Simulation summary

Within HSE06, the (1 1 1) facet of Cu3Au-type TiIr<sub>3</sub> (film 11.1 angstroms in thickness) is found to have a theoretical band gap of 0.00 eV.
Within r²SCAN+D3(BJ), a free-standing 2D crystal of RhSbSe<sub>4</sub> (C2/m) (2L) is found to have a cleavage energy of 0.39 J/m2.
Within r²SCAN, Nb substituting for Mo in MoRu5 (Amm2) (1 in 6) is found to have a substitution energy of -0.21 eV.
Within PBEsol, a neutral Sr vacancy defect (VSr) in SrRh<sub>2</sub>Ga<sub>2</sub> (I4/mmm) (supercell size: 25 atoms) is found to have a density of states within about 0.4 eV of the Fermi level of 0.289 states/eV per atom.
The (1 0 0) facet of IrBiSe (P2<sub>1</sub>/c) (film 12.7 angstroms in thickness) was studied in r²SCAN, where its ionization potential equals 4.47 eV.
Within PBEsol, neutral antisite Ti on the Rh sublattice (TiRh) in TiRhP (P31m) (27-atom cell, chemical potentials of the pure elements) is found to have a formation energy of 0.22 eV.
A neutral Ge-on-S antisite (site 7 of 9) in Sn8Ge2S9Se (P1) (40-atom cell) was studied in r²SCAN, where its theoretical gap between filled and empty levels equals 0.000 eV.
Ag replacing Ni (AgNi) (site 4 of 4) in RuCo<sub>7</sub>Ni<sub>4</sub> (P3m1) (with 25% silver) was studied in PBEsol (remark: doubtful), where its density of states within about 0.4 eV of the Fermi level equals 1.066 states/eV per atom, its spin polarisation near the Fermi level equals -47.07 % and its net spin moment of the cell equals 12.84 μB.
Nb replacing Sc (NbSc) in NiAs-type ScTe (1-in-24 replacement) was studied in PET-OMat-S (machine-learned potential), where its substitution energy equals 2.48 eV.
Within r²SCAN+SOC, PtPd<sub>3</sub> (I4/mmm) is found to have a volume of 15.0 Å³/atom.
A (100) film of LaPtAuAl2 (about 9 Å thick (on the ordered crystal's own axes), with Ga for the outermost Al) was studied in HSEsol, where its work function equals 3.91 eV.
Within r²SCAN+rVV10, a neutral F interstitial in Hg3S2F2 (I213) (28-atom cell) (remark: doubtful) is found to have a net spin moment of the cell of 1 μB and a largest spin moment on one atom of 0.360 μB.
Neutral interstitial P (P<sub>i</sub>) in In<sub>3</sub>AlPSb<sub>3</sub> (Pmm2) (32-atom cell, chemical potentials of the pure elements) was studied in MACE-MPA-0+D3(BJ) (machine-learned potential), where its formation energy equals 1.32 eV.
InGa<sub>3</sub>Se<sub>4</sub>Te<sub>2</sub> (Cm) was studied in PET-OMat-S (machine-learned potential), where its shear modulus (Hill average) equals 14.33 GPa, its Young's modulus (Hill average) equals 34.91 GPa and its Poisson's ratio (Hill average) equals 0.218.
A free-standing 2D crystal of TaPtS<sub>2</sub>Se<sub>2</sub> (Cm) (4L) was studied in rVV10, where its cleavage energy equals 0.50 J/m2.
Ni<sub>8</sub>InAu<sub>3</sub>Zn<sub>4</sub> (Immm) was studied in EV93, where its density of states within about 0.4 eV of the Fermi level equals 0.677 states/eV per atom.
Within HISS, a thin film exposing the (0001) face of Ir<sub>2</sub>In<sub>3</sub> (~11 Å thick, outermost In replaced by Ga) is found to have a theoretical band gap of 0.00 eV.
Within HSE12, the (0 0 1) facet of LaPb (I4<sub>1</sub>/amd) (film 16.6 angstroms in thickness) is found to have a density of states within about 0.2 eV of the Fermi level of 0.540 states/eV per atom.
Ir<sub>2</sub>Ni<sub>10</sub>Cu<sub>3</sub>Au (Pmmm) was studied in r²SCAN (remark: doubtful), where its spin polarisation near the Fermi level equals -48.91 % and its largest spin moment on one atom equals 0.718 μB.
Neutral antisite Ge on the In sublattice (GeIn) in Ge<sub>2</sub>BiInTe<sub>5</sub> (P3m1) (36-atom cell, chemical potentials of the pure elements) was studied in HSE06 (remark: doubtful: it includes the strain energy of another functional's geometry), where its formation energy equals 0.32 eV.
The (100) surface of CoNi2Au3Sn6 (C2/m) (19.0 Å film) was studied in HSE03, where its theoretical band gap equals 0.00 eV.
Within r²SCAN, CaAuZn2 (P21/m) is found to have a density of states within about 0.4 eV of the Fermi level of 0.472 states/eV per atom.
Within LDA, Mn<sub>2</sub>FeGa (Fm-3m) (remark: doubtful: it includes the strain energy of another functional's geometry) is found to have a formation energy of -0.02 eV/atom.
Within PBEsol, neutral interstitial Sb (Sb<sub>i</sub>) in LiMnSb (P4/nmm) (24-atom cell, chemical potentials of the pure elements) (remark: doubtful) is found to have a formation energy of 0.43 eV.